DFT results

α-quartz SiO₂(0001) with 9.7 geminal silanols per nm² after substituting F for 9.7 OH per nm², one impact of a neutral 50 eV Ar atom, incident along the surface normal, on a trajectory passing 1.19 Å from the F atom 1.3 Å above the top and 1.39 Å from the Si atom at the top, substrate at 0 K | r2SCAN molecular dynamics (remark: one trajectory, not a mean) | maximum F recoil energy in the slab: 10.42 eV
vacant O site near the interface of SiO₂ on the (001) surface of Si₀.₅Ge₀.₅ strained to Si, 5.7 Å into the amorphous SiO2 from interface 1, total charge 0, reaction: Si-Si + HF → Si-F + H-Si | r2SCAN + transition-state theory with a kT/h prefactor (remark: one path at one site in one model; not checked against measurements) | base-10 logarithm of the reverse rate constant (s⁻¹) including zero-point energy at 125 °C: -33.3 | base-10 logarithm of the reverse rate constant (s⁻¹) including zero-point energy at 400 °C: -14.2